- gaseous SnFCl, name: chlorofluorotin: ωB97M-V without VV10//ωB97X-D3(BJ) (remark: not checked against measurements) mean static electronic polarizability 7.99 Å³
- reaction N2* → 2 N* on Si-terminated hexagonal MoSi2(10-11): rev-vdW-DF2 N-N distance in the transition state (breaking bond) 2.01 Å, magnitude of the transition state's imaginary frequency (rigid slab) 287 cm-1, net Bader charge on the adsorbate in the transition state -3.35 e, zero-point correction to the forward barrier -0.04 eV
- gaseous RhH2(CH2CHCH2)(CO)2: ωB97X-D3(BJ) (remark: a species has a lower, rearranged form) dipole moment 1.90 D
- adsorbed CH3CH2CH2CH2 on Al/Sc-terminated Al3Sc(111): rev-vdW-DF2 shortest bond from adsorbate C to surface Al 2.14 Å, shortest bond from adsorbate C to surface Sc 2.42 Å, shortest bond from adsorbate H to surface Sc 2.22 Å, longest C-C bond length within the adsorbate 1.53 Å
- adlayer of CoCp on Al/Co-terminated CoAl(110), surface cell area 1.6 nm²: rev-vdW-DF2 (remark: the program warned about an electronic state) work function (4.4 per nm²) 4.00 eV, mean Bader charge per adsorbate (4.4 per nm²) -0.53 e
- dried a-SiO2 slab with a free OH coverage of 1.4 nm⁻² and strained Si exposed at the surface, surface Si atom (bonded to H and 3 O; 1.3 Å below the adsorbate-free surface's top heavy atom) beside reacted SiHCl3 (split into Cl3Si (on O) and H (on Si)), surface coverage 0.69 nm⁻²: r2SCAN ΔSCF on r2SCAN+rVV10 geometries (remark: its lab check passed, but had no case like this; one small patch, and a learned potential made the glass; the surface is metastable, as it has a lower form; other products may be lower) core-level Si 2p3/2 binding energy (from the vacuum level of the adsorbate-free surface, calibrated to one measured line) 108.31 eV, core-level Si 2p3/2 binding-energy shift (relative to the substrate's own line) -0.50 eV, initial-state part of the Si 2p3/2 shift (relative to the substrate's own line) -0.59 eV, final-state (screening) part of the Si 2p3/2 shift (relative to the substrate's own line) 0.09 eV
- C15 ScIr2 in Fd-3m, r2SCAN structure: PBEsol + Boltzmann transport with a constant mean free path (remark: not checked against measurements; the lattice has imaginary phonons at 295 K in one or more functionals) transverse orbital magnetoresistance Δρ/ρ (averaged over three axes, with field times mean free path at 100 T nm) 4.6 %, transverse orbital magnetoresistance Δρ/ρ (averaged over three axes, with field times mean free path at 1000 T nm) 94 %, longitudinal orbital magnetoresistance Δρ/ρ (averaged over three axes, with field times mean free path at 100 T nm) 1.4 %, longitudinal orbital magnetoresistance Δρ/ρ (averaged over three axes, with field times mean free path at 1000 T nm) 17 %
- adatom of lithium on the L12 Al3Li(111) surface terminated by both aluminum and lithium, lowest-energy surface reconstruction found within the (1×1) cell: DFT (r2SCAN) (remark: not checked against measurements; this form of the face wouldn't be stable in equilibrium) Vineyard attempt frequency (across [10-1]) 9.9 THz, magnitude of the saddle's imaginary frequency (across [10-1]) 2.2 THz
- the reaction CoCp(CO)2* → Co(cyclo[CCHCHCHCH])(CO)2* + H* on Co/Si-terminated CoSi(100): harmonic transition-state theory on RPBE//rev-vdW-DF2 log10 of the forward rate constant in s⁻¹ (200 °C) 10.4, log10 of the forward rate constant in s⁻¹ (300 °C) 10.8, log10 of the forward rate constant in s⁻¹ (400 °C) 11.1, log10 of the backward rate constant in s⁻¹ (300 °C, per site at unit coverages) 9.1, log10 of the reaction probability per collision from the gas (300 °C) -1.1
- clean Ru(0001), full inhibitor layer of 1,3-diisopropylimidazol-2-ylidene (bound by IiPr → C9H15N2* + ½ H2), 1.9 molecules per nm² in a 1.57 nm² surface cell: rev-vdW-DF2//r2SCAN+rVV10 (remark: r2SCAN+rVV10 missed its lab check on layers' densities and losses) mean reaction energy per molecule -1.82 eV, reaction energy of putting back the most weakly held molecule -1.07 eV
- ceria (CeO2), Sc_Ce center: DD-RSH-CAM (remark: this charge state isn't settled) distance from the Sc atom to its nearest neighbour, O (charge +3) 2.06 Å, displacement of the Sc atom from the lattice site (charge +3) 0.44 Å
- aqueous conversion of [Ga(OH)2(H2O)4]⁺ (octahedral, singlet) to [Ga(OH)2(H2O)2]⁺ (tetrahedral, singlet), equation balanced using liquid H2O: LC-ωPBE-D3(BJ)/SMD//B3LYP-D4 with no outer waters (remark: not checked against measurements) standard Gibbs energy change at 25 °C 0.8 kJ/mol
- bond scission of adsorbed IrF5 that gives IrF4* and F* on iridium (111): optB88-vdW//rev-vdW-DF2 (remark: the same calculation in rev-vdW-DF2 missed its lab check; further bonds break past the saddle) activation barrier from the adsorbed reactant 0.43 eV
- a-In–Ga–Zn–O with cation ratio In:Ga:Zn = 1:1:4, O atom (bonded to 1 In, 1 Ga and 2 Zn at 1.87 to 2.19 Å), melt-quench model no. 4, without defects: r2SCAN with semicore states (remark: such values missed their lab check; a learned potential made the glass) quadrupole coupling C_Q of ¹⁷O -1.82 MHz
- InGaZnO4 in P2/m, N_O center, ordered cation arrangement, at the O site with 2 Ga and 2 Zn nearest neighbours, mean distance 2.03 Å, net magnetization 2 μB in charge state +1 and 1 μB in charge state 0, metastable structure in charge state +1: DD-r2SCAN (remark: one charge is never the lowest (negative U)) mass-weighted displacement ΔQ between the charge states (+1/0) 2.71 amu^½ Å, largest displacement of an atom between the charge states (+1/0) 0.17 Å
- an O vacancy with added 2 Cl near the interface of amorphous SiO2 on amorphous InGaZnO4 (model 2), 1.2 Å into the amorphous InGaZnO4 from interface 1: hybrid DFT (HSE06) (remark: one site in one model; shallow levels aren't counted; includes a wider rearrangement of the stack) stable charge with the Fermi level at the VBM of amorphous InGaZnO4 2 e, stable charge with the Fermi level at the CBM of amorphous InGaZnO4 0.00 e
- clean Cu2O(111) surface, ordered monolayer of the thiol C12H26S (R-SH → RS* + H*, R = dodecyl, H* on a surface anion): rev-vdW-DF2 (remark: not checked against measurements; a non-stoichiometric surface may be more stable; a small difference, which magnifies errors; at one density or more, the molecules pull a cation off the surface, and may etch it; at one density or more, includes a rearrangement of the surface) reaction energy per added molecule (on going from 3.23 to 4.84 per nm², negative if favourable) -2.5 eV
- single Zn impurity atom in H-free SiOC glass with 9% C, charge state +1, EF at midgap, averaged over the lowest-energy site of each cell: HSE06 on r2SCAN geometries (remark: not checked against measurements; the glass is a bond-switching model) solution energy (against a free Zn atom) 0.76 eV
- amorphous Al2O3 on ZnO(11-20), O atom (bonded to 3 Al at 1.78 to 1.84 Å; 5.0 Å into the amorphous Al2O3 from the interface) in a stack: HSE06 ΔSCF (remark: atoms' shifts narrowly missed their lab check; one small model of the interface; includes this model's interface dipole) core-level O 1s binding-energy shift (relative to the mean line inside the ZnO) 0.02 eV
- Rh_2 adsorbed on the (2×1) O/Mo(110) surface with 0.50 ML O in triply coordinated sites, lowest-energy configuration found, surface reaction allowed: DFT (PBEsol) (remark: the same calculation in r2SCAN+rVV10 missed its lab check; may include a change of the surface itself; it reacts with the surface, and a lower structure may well be missing) binding energy per atom against isolated adatoms (positive if bound) 0.17 eV, energy per atom relative to the bulk metal 0.89 eV, binding energy per atom against free atoms (positive if bound) 5.78 eV
- the gas-phase dissociative electron attachment e⁻ + P(OMe)2 → P(OMe)⁻ + OCH3: PBE0-D3(BJ)//ωB97X-D3(BJ) (remark: not checked against measurements) thermochemical threshold energy at 0 K 2.81 eV
- rock-salt MgO, (111) film clamped to the lattice of VN, space group R-3m: r2SCAN+rVV10 (remark: not checked against measurements) share of O in the valence band edge 0.98, share of O in the conduction band edge 0.51, share of Mg in the conduction band edge 0.49
- 4H-SiC in P63mc, Mn_Si center, 4H polytype, quasi-cubic Si site, q = +1, spin moment 2 μB, without phonon-carrier scattering, isotropic average: HSE06 (partly with r2SCAN force constants) + T-matrix and Boltzmann transport (remark: the same calculation in r2SCAN missed its lab check on dopants that give free carriers; the defect's scattering is probably a little low; leaves out scattering by the defect's spin or reorientation; from a small supercell, whose images affect the defect strongly) threshold defect concentration (lowering the lattice thermal conductivity at 300 K by 10%) 5.9e+18 cm⁻³, threshold defect concentration (lowering the lattice thermal conductivity at 300 K by 50%) 1.1e+20 cm⁻³
- gas-phase dissociative electron attachment e⁻ + iPrCp → C5H4⁻ (SMILES [C]1C=CC=C1) + iPr, parent molecule: isopropylcyclopentadienyl radical: r2SCAN-D4//ωB97X-D3(BJ) (remark: not checked against measurements) thermochemical threshold energy at 0 K 2.32 eV
- Langmuir–Hinshelwood step acac(a) + N2H4(a) → Hacac(a) + NH2NH(a) over Rh(211), Hacac: acetylacetone (enol), acac: acetylacetonate: harmonic transition-state theory on RPBE//rev-vdW-DF2 (remark: a lower minimum lies just before the saddle) log10 of the forward rate constant in s⁻¹ (200 °C, per site at unit coverages) 5.6, log10 of the forward rate constant in s⁻¹ (300 °C, per site at unit coverages) 6.5, log10 of the forward rate constant in s⁻¹ (400 °C, per site at unit coverages) 7.2
- gas-phase dissociation SrCp2 → SrCp + Cp: r2SCAN-D4//ωB97X-D3(BJ) (remark: not checked against measurements) bond dissociation energy at 0 K 3.69 eV
- m-HfO2, S_O center, O site with 3 Hf ligands, mean bond length 2.08 Å, net spin moment 0 μB when the charge is +2 and 1 μB when it is +1: r2SCAN + one-dimensional multiphonon theory with HSE06 coupling (remark: it has rearranged away from the named sites; one charge is never the lowest (negative U); from an extrapolated curve; other routes probably dominate; such values missed their lab check badly, and real capture can be far faster) direct multiphonon capture cross-section at 300 K (electron capture at charge +2) 1.8e-15 cm²
- gas-phase reaction LuEt3 → LuHEt2 + C2H4: PBE0-D3(BJ) magnitude of the transition state's imaginary frequency 220 cm-1, C-H distance in the transition state (breaking bond) 2.057 Å, Lu-C distance in the transition state (breaking bond) 2.533 Å, Lu-H distance in the transition state (forming bond) 1.993 Å
- zinc-blende InP in F-43m, interstitial Al: DD-RSH-CAM (remark: a lower state may be missing; this method missed its lab check) highest stable charge 3 e, lowest stable charge 0.00 e
- amorphous In-Zn oxide (In:Zn = 1:1), O atom (bonded to 2 In and 2 Zn; 2.56 Å from the defect) at an O vacancy holding two H (charge +2; as one H on metal and a hydroxyl; the missing O was bonded to 4 In; nearest metals In at 1.9 Å, In at 2.2 Å, In at 2.3 Å, In at 2.3 Å and Zn at 3.5 Å): DFT (r2SCAN) (remark: not checked against measurements; a learned potential made the glass; without the cell's charged background, about 0.2 eV higher per unit of positive charge; with the core hole its sign may differ) initial-state O 1s binding-energy shift (relative to its element's mean in the defect-free film) 0.43 eV, initial-state O 1s binding-energy shift (relative to the same atom without the defect) 0.30 eV
- BN in F-43m, C_i center, in the most stable geometry along its diffusion pathway: DFT (r2SCAN) (remark: a rival form or path lies close; not checked against measurements) lowest principal value of the elastic dipole (positive if it expands the crystal) (charge 0) 12.3 eV, middle principal value of the elastic dipole (positive if it expands the crystal) (charge 0) 28.1 eV, highest principal value of the elastic dipole (positive if it expands the crystal) (charge 0) 44.8 eV
- gas-phase reaction TeMe(NCO) → TeMe + NCO: r2SCAN-D4//PBE0-D3(BJ) (remark: not checked against measurements; spin-orbit coupling is treated only roughly) bond dissociation enthalpy at 298 K 240.7 kJ/mol